BaSrLaHfO6 in Cm, #8 / OFR2 / ΔEf -3.1 eV atom⁻¹
Cs3RbC4N4 in Fmm2, #42 / N12 / calculated band gap 5.3 eV